First-principles data

We ran PBE0-D3(BJ)//ωB97X-D3(BJ) on the entrance-channel complex of the protolysis RhCl(CO)2(g) + (CH3)3CNH2(g) → Rh((CH3)3CNH)(CO)2(g) + HCl(g) (singlet) (remark: not checked against measurements) and found that its enthalpy change from the free reactants at 298 K is -170.0 kJ mol⁻¹. When the reactant complex of the gas-phase ligand exchange NbF5 + SiH2Cl2 → NbHF4 + SiHCl2F (singlet) is calculated with ωB97M-V//ωB97X-D3(BJ) (remark: not checked against measurements), the enthalpy change from the free reactants at 298 K is -25.3 kJ mol⁻¹. We ran PW6B95-D3(BJ)//ωB97X-D3(BJ) on the reactant complex of the gas-phase reaction HfCpCl3 + SiF(OH)(OSiH3)2 → Hf(OSiF(OSiH3)2)Cl3 + CpH (singlet; second reactant: a molecular model of a silanol beside a fluoride; surface modeled: silica) (remark: not checked against measurements) and found that its enthalpy change from the free reactants at 298 K is -62.2 kJ mol⁻¹. When the product complex of the gas-phase abstraction RhF6 + H → RhF5 + HF (triplet) is calculated with PBE0-D3(BJ)//ωB97X-D3(BJ) (remark: not checked against measurements), the enthalpy change from the free reactants at 298 K is -437.2 kJ mol⁻¹. When the reactant complex of the gas-phase abstraction Ir(acac)(cod) + OH → Ir(CH3C(O)CHC(CH2)O)(cod) + H2O (doublet; acac: acetylacetonate, cod: 1,5-cyclooctadiene) is calculated with PBE0-D3(BJ)//ωB97X-D3(BJ) (remark: not checked against measurements), the enthalpy change from the free reactants at 298 K is -149.0 kJ mol⁻¹. When the reactant complex (RC) for the ligand-exchange reaction Al(CH3)2Cl + AlI3 → Al(CH3)2I + AlClI2 in the gas phase (singlet) is calculated with PW6B95-D3(BJ)//ωB97X-D3(BJ) (remark: not checked against measurements), the enthalpy change from the free reactants at 298 K is -93.2 kJ mol⁻¹. When the pre-reaction adduct in the vapor-phase ligand substitution SnCl4 + SiH3N(CH3)2 → Sn(N(CH3)2)Cl3 + SiH3Cl (singlet) is calculated with r2SCAN-D4//ωB97X-D3(BJ) (remark: not checked against measurements), the enthalpy change from the free reactants at 298 K is -44.5 kJ mol⁻¹. When a gas-phase ligand-exchange intermediate (reactants NiCl2 + BH3, products NiHCl + BH2Cl) (triplet, with both the old and the new bonds) is calculated with ωB97M-V//ωB97X-D3(BJ) (remark: not checked against measurements), the enthalpy change from the free reactants at 298 K is -118.9 kJ mol⁻¹.